First-principles data

[PBEsol] Hf₃PdNi₂Al₃(10-10) surface [P-62m], 6.0 Å slab: N(E) within ~0.2 eV of E_F = 1.030 states/eV per atom
[HSE06] Ca₄O₃F₂(001) surface [C2/m], 14.3 Å slab: calculated E_g^dir = 5.149 eV
[r2SCAN] L12 TiPd₃, Ta_Ti, on 1 of 8 sublattice sites: substitution energy = 1.20 eV
[PBEsol] Hf₂N₂Se [P6₃/mmc]: enthalpy of formation = -1.74 eV/atom
[LDA] VSnS₂Se₂ [P2/m], nanosheet, 1 layer thick: net magnetic moment μ = 0.03 Bohr magnetons per atom
[r2SCAN] elpasolite Cs₂NaUCl₆ (remark: doubtful: the run may have ended in a false, metastable or unconverged electronic or spin state): maximum local spin moment = 2.674 μ_B
[r2SCAN] Sr₂TiPbO₆ [P2₁/c], V_O× (site 3 of 3), 40-site supercell: largest displacement of a host atom = 0.502 Å
[PBEsol] Cu₂ZnSiSSe₃ [Cm]: electron effective mass = 0.11 mₑ
[r2SCAN] La₂Au₄AgGa₃ [C222], Co_Au (site 2 of 3), on 1 of 12 sublattice sites (remark: doubtful: the cells may differ in a second way, such as a distortion that only some of them made, so their differences needn't come from the stated change): lattice constant a = 6.243 Å, length of lattice vector b = 6.437 Å, c-axis lattice parameter = 10.46 Å, mean distance between the dopant and its 4 nearest neighbours = 2.440 Å, relative change in volume per atom = -1.447 %
[r2SCAN+rVV10] hexagonal tungsten trioxide [P6/mmm], Mn_W, x_Mn = 11.1%: net magnetic moment of the simulation cell (spin only) = 5 μ_B, maximum local spin moment = 2.425 μ_B
[r2SCAN] Ge3N4 [P31c], Nb substituting for Ge (site 2 of 2), 1 in 12 (remark: doubtful): maximum local spin moment = 0.469 μ_B
[r2SCAN] In₃BAs₂Sb₂ [Cm]: lattice constant a = 14.02 Å, length of lattice vector b = 4.211 Å, c-axis lattice parameter = 7.452 Å, mass density = 5.726 g cm⁻³, mean nearest-neighbor separation = 2.425 Å, β (conventional cell) = 99.15 °
[BEEF-vdW] Zr2CrZn [P4/mmm], (110) surface, 11.5 Å film: net magnetic moment μ = 0.38 Bohr magnetons per atom
[PET-OMat-S (machine-learned potential)] Zr₂VCo₃ [R-3m]: bulk modulus B = 163 GPa
[HSE06] Ca₂GeS₄ [P2₁], V_Ca× (site 1 of 2), 28-atom cell, μ_i = μ_i(pure element): ΔE_f = 5.83 eV
[PBEsol] Ti₃In [Pm-3n], Mg_In, on 1 of 8 sublattice sites: substitution energy = 1.60 eV
[r2SCAN] TiTaNbRh(110) surface [F-43m], 6.7 Å slab (remark: doubtful): N(E) within ~0.2 eV of E_F = 1.136 states/eV per atom
[PET-MAD-S 1.6 (machine-learned potential)] Sn5CdTeSe5 [Cm] (remark: doubtful: the cells may differ in a second way, such as a distortion that only some of them made, so their differences needn't come from the stated change): mixing energy relative to Sn₅CdSe₆ and Sn₅CdTe₆ in the C2/m structure = 4.289 meV per atom
[r2SCAN] ErZn, (110)-cut slab, thickness ~7 Å, Y replacing the outermost Er atoms: N(E) within ~0.2 eV of E_F = 0.911 states/eV per atom, spin polarization near E_F = -8.92 %, maximum local spin moment = 2.841 μ_B
[PBE0-1/3] monoclinic lanthanum tantalate, Ce_La, on 1 of 4 sublattice sites: calculated occupied-unoccupied gap = 4.226 eV, net magnetic moment of the simulation cell (spin only) = 1 μ_B, maximum local spin moment = 0.932 μ_B
[r2SCAN] HP2-silicon disulfide (remark: doubtful: it includes the strain energy of another functional's geometry): enthalpy of formation = -0.76 eV/atom; vs measured: SiS2 (Ibam): formation enthalpy -250.6 kJ/mol (298 K)
[r2SCAN+SOC] CrAs2 [Cmc21], (010) surface, 5.7 Å film: maximum local spin moment = 3.287 μ_B, maximum absolute m_orb over all atomic sites = 0.010 μ_B
[PBEsol] SrCu4Sn2 [I4/mcm], (101) surface, 8.4 Å film: N(E) within ~0.2 eV of E_F = 0.404 states/eV per atom
[optB86b-vdW] Sc₃S₂(11-20) surface [R-3m], 7.1 Å slab (remark: doubtful: it includes the strain energy of another functional's geometry): γ_surf = 1.35 J/m2
[LDA] TeSe [P2₁2₁2₁]: calculated band gap = 0.00 eV; vs measured: Se0.5Te0.5 (alloy, P3121): optical gap 0.75 eV (approximate, nominal composition, optical absorption)
[r2SCAN] strontium mononitride(110) surface [C2/m], 9.0 Å slab: γ_surf = 0.85 J/m2
[HISS+SOC] TlCdSb, (010)-cut slab, thickness ~10 Å, Na replacing the outermost Tl atoms: calculated E_g^dir = 1.175 eV
[PBEsol] RbTlCdSe₂(010) surface [C2/m], 4.4 Å slab: electron affinity = 1.98 eV
[PBEsol] Ba₂PI [R-3m], V_P×, 28-atom cell, μ_i = μ_i(pure element) (remark: doubtful): ΔE_f = 2.94 eV
[HISS] Co₂Al₃ [I4/mmm]: N(E) within ~0.2 eV of E_F = 0.195 states/eV per atom, spin polarization near E_F = 27.28 %, maximum local spin moment = 1.059 μ_B
[PBEsol] Sc₂Zr₂BiAs [I4mm], V_Sc× (9-fold site), 30-atom cell, μ_i = μ_i(pure element): ΔE_f = 2.40 eV
[PBEsol] CaAg₃Ga₃(010) surface [P2₁/m], 8.7 Å slab: electron work function = 3.90 eV